crystal; space group; method; result
Mg4HgS5; I-4m2; r2SCAN+D4; mean electron mass 0.32 m_e
ZrAuPO5; C2/c; RS-DDH; calculated band gap 4.71 eV
GaNiRuSc; F-43m; HSE06 hybrid DFT; "elastic constant C44 93.63 GPa; Poisson's ratio (Hill average) 0.276; longitudinal speed of sound in a polycrystal 5.929 km/s; transverse speed of sound in a polycrystal 3.297 km/s; elastic Debye temperature 452.6 K"
CuCd2Zn3O6; R3; PET-OMat-S (machine-learned potential); lowest optical phonon at the zone centre (negative if imaginary) 62.50 cm⁻¹